Within LDA, molybdenum (Mo) (Im-3m) is found to have an average DOS within approximately ±0.4 eV of the Fermi level of 0.631 states/eV per atom.
Within GGA-PBE, Sn3Ge2Si (P3m1) is found to have an average DOS within approximately ±0.4 eV of the Fermi level of 0.063 states/eV per atom, a G_VRH of 31.41 GPa, a Young's modulus (Voigt–Reuss–Hill average) of 77.02 GPa, a C11 of 93.14 GPa, a C12 of 26.52 GPa and a C13 of 20.66 GPa.
Si4GeSn3 (R3m) was studied in GGA-PBE, where its average DOS within approximately ±0.4 eV of the Fermi level equals 0.049 states/eV per atom.
A neutral C interstitial in Ge7C (P3m1) (32-atom simulation cell) was studied in rev-vdW-DF2, where its average DOS within approximately ±0.4 eV of the Fermi level equals 0.164 states/eV per atom.
Within WC, TiAl3O6 (R3) is found to have an average DOS within approximately ±0.4 eV of the Fermi level of 0.337 states/eV per atom, a spin polarization P close to the Fermi level of 98.48 % and a maximum local spin moment of 0.771 μ_B.
Within WC, Nb4CN3 (Cmmm) is found to have an average DOS within approximately ±0.4 eV of the Fermi level of 0.415 states/eV per atom.
Within GGA-PBE, PdIr3Si8 (Cmmm) is found to have an average DOS within approximately ±0.4 eV of the Fermi level of 0.271 states/eV per atom.
Within GGA-PBEsol, PtPdSi (Amm2) is found to have an average DOS within approximately ±0.4 eV of the Fermi level of 0.208 states/eV per atom.
ZrTiV2Si8 (C222) was studied in GGA-PBEsol, where its average DOS within approximately ±0.4 eV of the Fermi level equals 0.338 states/eV per atom and its formation energy referenced to the F222 phases of TiVSi4 and ZrVSi4 equals 3.589 meV per atom.
AgCu5Sn2 (Amm2) was studied in RPBE, where its average DOS within approximately ±0.4 eV of the Fermi level equals 0.255 states/eV per atom.
Within GFN1-xTB (tight binding), a neutral S-site vacancy in PtSSe (C2/m) (36-atom simulation cell) is found to have an average DOS within approximately ±0.4 eV of the Fermi level of 0.341 states/eV per atom.
La2MnFeSi2 (P-4m2) was studied in GGA-PBE, where its average DOS within approximately ±0.4 eV of the Fermi level equals 0.905 states/eV per atom, its spin polarization P close to the Fermi level equals -39.24 % and its maximum local spin moment equals 2.260 μ_B.